DFT results

Task: estimate the TPSS result for a neutral Mo vacancy (site 1 of 2) in MoN (P63/mmc) (32-atom cell, N-rich) (remark: doubtful: it includes the strain energy of another functional's geometry).
Answer: ΔEf 0.08 eV

Q: What does GGA-PBEsol give for a neutral Mo vacancy (site 1 of 2) in WMoN2 (P3m1) (32-atom cell)?
A: The mean density of states in a window of roughly ±0.4 eV centred on EF is 0.351 states/eV per atom.

Q: What does DFT-LDA give for an isolated sheet of WMoTe4 (Pmma) (1 layer)?
A: The energy of cleavage is 0.36 J/m².

Q: What does SCAN give for a neutral Se-on-S antisite defect in a sheet of HfSSe (36-atom cell)?
A: The IP is 6.10 eV.

Task: estimate the optB88-vdW result for the (110) PtAgCuZn surface (Pmm2) (8.9 Å film) (remark: doubtful: it includes the strain energy of another functional's geometry).
Answer: surface energy 1.14 J/m²

Q: What does GGA-PBEsol give for a neutral Al vacancy (site 3 of 7) in Al7P6As (Cm) (42-atom cell, from the pure elements) (remark: doubtful)?
A: The ΔEf is 5.09 eV.

Task: estimate the HSE06+D3(BJ) result for an isolated sheet of tin disulfide.
Answer: calculated largest gap near EF 2.401 eV and calculated E_LUMO − E_HOMO 2.401 eV

Task: estimate the PBE+U result for the (001) surface of Li2CrO3 (C2/c) (4.7 Å film).
Answer: maximum spin magnetic moment on a single atom 2.042 Bohr magnetons

Task: estimate the PBE0+D3(BJ) result for Y2ScInN4 (I-4m2).
Answer: calculated minimum direct energy gap 2.563 eV

Q: What does GGA-PBEsol give for luzonite-type InGa3As4?
A: The a-axis lattice constant is 5.767 Å.

Task: estimate the rSCAN result for the (11-20) surface of Ga2AlP2As (P3m1) (7.8 Å film).
Answer: E_vac − E_CBM 4.23 eV

Task: estimate the GGA-PBEsol result for the (100) manganese arsenide surface (Pnma) (5.4 Å film).
Answer: surface energy 2.08 J/m²

Q: What does r2SCAN meta-GGA give for a film, in (110) orientation, of nickel monoaluminide (about 12 Å thick, with Pt for the outermost Al)?
A: The mean density of states in a window of roughly ±0.2 eV centred on EF is 0.581 states/eV per atom.

Task: estimate the GGA-PBEsol result for the (100) niobium diarsenide surface (C2/m) (12.1 Å film).
Answer: electron work function 4.68 eV

Q: What does PET-OMat-S (machine-learned potential) give for a neutral Ge-on-Pb antisite in PbGeO3 (R3c) (30-atom cell, from the pure elements)?
A: The ΔEf is 0.66 eV.

Task: estimate the revPBE+D3(BJ) result for the (11-20) AuAlTe2 surface (R3m) (6.7 Å film) (remark: doubtful: it includes the strain energy of another functional's geometry).
Answer: surface energy 0.39 J/m²